Computed values

According to PBEsol, Ge (No. 227) (isobaric, 4 GPa hydrostatic pressure) has an a-axis length of 5.577 Å.

At the r2SCAN level, wz-Al0.75Sc0.25N with a cation-site B concentration of 8.33% ((0001) film, biaxial strain ε = -3%, one quasi-random cation arrangement in an Al32Sc12B4N48 cell) (remark: not checked against measurements) shows an a-axis lattice parameter of 3.114 Å and a lattice constant c of 5.103 Å.

At the PBEsol level, SrTiO3 (perovskite, 4 f.u. cell, 3 Ba in place of Sr) (lowest-energy configuration found, zero stress, space group Pm, pseudocubic axes with a ≤ b ≤ c) (remark: not checked against measurements; a lower form of the perovskite cell exists) shows a cell length a of 3.960 Å, a unit-cell edge length b of 3.969 Å, a lattice parameter c of 3.969 Å, a formula unit volume Vfu of 62.36 Å^3, an average bond angle at anions shared by neighboring octahedra of 173.1 deg and a largest cell-angle deviation Δθ_max from 90° of 0.1 deg.

At the LDA level, polar orthorhombic ZrO2 whose cation sites are 6.25% Y and 3.12% Ce, with 1.56% of the O sites vacant to compensate (zero pressure, one Zr29Y2CeO63 SQS) shows an a-axis lattice parameter of 5.223 Å, a cell parameter b of 5.044 Å and a lattice constant c of 5.071 Å.